4H-SiC (P63mc), Ga on Si's site next to a vacancy of C, in its lowest form at each charge by r2SCAN (remark: not checked against measurements) => algebraically smallest eigenvalue of P_ij, the elastic dipole tensor, in the +1 charge state with E_F at the valence-band edge (positive if the crystal expands) 0.7 eV, middle eigenvalue of the elastic dipole tensor, charge state +1, E_F at the valence band maximum (positive for lattice expansion) 3.6 eV, largest principal value of the elastic dipole tensor in charge state +1 with the Fermi level at the VBM (positive for lattice expansion) 5.0 eV
ferroelectric orthorhombic hafnium oxide, strontium-titanium pair (Sr_{Hf}–Ti_{Hf}), lowest formation energy configuration for each q by r2SCAN (remark: the pair may not be bound; the supercell may bias an open shell's anisotropy; not checked against measurements) => algebraically smallest eigenvalue of P_ij, the elastic dipole tensor, in the -4 charge state with E_F at the valence-band edge (positive if the crystal expands) 17.7 eV, middle eigenvalue of the elastic dipole tensor, charge state -4, E_F at the valence band maximum (positive for lattice expansion) 29.7 eV, largest principal value of the elastic dipole tensor in charge state -4 with the Fermi level at the VBM (positive for lattice expansion) 36.0 eV